Calculated properties

| Compound | Space group | Case | Functional | Remark | Result | measured |
|---|---|---|---|---|---|---|
| Al2NbTi | P4/mmm, No. 123 | - | DFT-r2SCAN | - | elastic stiffness coefficient c13 107.8 GPa; elastic stiffness coefficient c33 194.4 GPa; elastic stiffness coefficient c44 127.6 GPa; ν_VRH 0.287 | - |
| IrCu2Ti | Pmm2, No. 25 | - | DFT-r2SCAN | - | E_form -0.3 eV atom⁻¹ | - |
| ordered NaIn0.5Ga0.5H2 | Amm2, No. 38 | - | DFT-PBEsol | - | atomic volume 16 Å3/atom | - |
| ordered Mg0.2Cd0.6Hg0.2Se | R3m, No. 160 | - | PET-OMat-S+D3(BJ) (machine-learned potential) | - | E_form -0.6 eV atom⁻¹ | - |
| CaBa2Cl6 | P-62m, No. 189 | - | PET-OMat-S (machine-learned potential) | - | minimum optical phonon frequency ω_min at the Γ point (imaginary modes negative) 58.90 cm^-1 | - |
| AlIn3NAs3 | Cm, No. 8 | - | PET-OMat-S (machine-learned potential) | without LO-TO splitting | highest optical phonon frequency at Γ 584 cm^-1 | - |
| Ag2BaGeSSe3 | P1, No. 1 | uniaxially strained by +2% along [100], zero transverse strain | DFT-HSE06 | - | theoretical band gap 1.2 eV | - |
| ZrSc2N2 | Immm, No. 71 | - | DFT (LDA) | - | atomic volume 14 Å3/atom | - |
| ZnBeSe2 | I-42d, No. 122 | - | SCAN | - | theoretical band gap 3.0 eV | - |
| MnCoSe2 | P-4m2 | - | rVV10 | doubtful | minimum optical phonon frequency ω_min at the Γ point (imaginary modes negative) 106.4 cm^-1 | - |
| PbO2 (plumbic oxide) | Pnnm, No. 58 | - | DFT-HSE06 | - | theoretical band gap 0.4 eV | PbO2 (β, P42/mnm): optical gap = 1.7 eV |
| ordered Mg0.5Hg0.5SnP2 | I-4, No. 82 | uniaxial strain ∥ [001]: +0.8% | DD-RSH-CAM | - | theoretical band gap 1.3 eV | - |